Formula, Symmetry, System, Method, Result
GaPdRh, "I4mm, tetragonal", "palladium-site cadmium, 1 in 9", r²SCAN+rVV10, substitution energy 0.41 eV
MnFe2Co3, P4/mmm, -, HSE06, theoretical band gap E_g 0.00 eV